First-principles data

HSE06 + SOC predicts that InxAl1−xAs (x = 0.8125)/In0.6875Al0.3125As0.75Sb0.25 (substrate: In0.875Al0.125As(001)) has a conduction band step from In0.8125Al0.1875As to In0.6875Al0.3125As0.75Sb0.25 of 0.221 eV, a valence band step from In0.6875Al0.3125As0.75Sb0.25 to In0.8125Al0.1875As of -0.227 eV, a calculated energy gap of In0.8125Al0.1875As of 0.676 eV and a calculated energy gap of In0.6875Al0.3125As0.75Sb0.25 of 0.670 eV.
HSE06 + SOC predicts that In0.75Al0.1875Ga0.0625As/InxGa1−xSb (x = 0.1875) (substrate: In0.75Al0.25As(110)) has a conduction band step from In0.75Al0.1875Ga0.0625As to In0.1875Ga0.8125Sb of 0.584 eV, a valence band step from In0.1875Ga0.8125Sb to In0.75Al0.1875Ga0.0625As of -0.935 eV, a calculated energy gap of In0.75Al0.1875Ga0.0625As of 0.733 eV and a calculated energy gap of In0.1875Ga0.8125Sb of 0.382 eV.
HSE06 + SOC gives MgS1−xTex (x = 0.125)/ZnSe1−xTex (x = 0.1875) (substrate: Zn0.875Cd0.125Se(001)) a conduction band step from MgS0.875Te0.125 to ZnSe0.8125Te0.1875 of -0.438 eV, a valence band step from ZnSe0.8125Te0.1875 to MgS0.875Te0.125 of -0.972 eV, a calculated energy gap of MgS0.875Te0.125 of 3.43 eV and a calculated energy gap of ZnSe0.8125Te0.1875 of 2.02 eV.
HSE06 + SOC predicts that In0.25Ga0.75As0.1875Sb0.8125/AlAs1−xSbx (x = 0.875) (substrate: GaSb(001)) has a conduction band step from In0.25Ga0.75As0.1875Sb0.8125 to AlAs0.125Sb0.875 of 0.727 eV, a valence band step from AlAs0.125Sb0.875 to In0.25Ga0.75As0.1875Sb0.8125 of 0.446 eV, a calculated energy gap of In0.25Ga0.75As0.1875Sb0.8125 of 0.335 eV and a calculated energy gap of AlAs0.125Sb0.875 of 1.51 eV.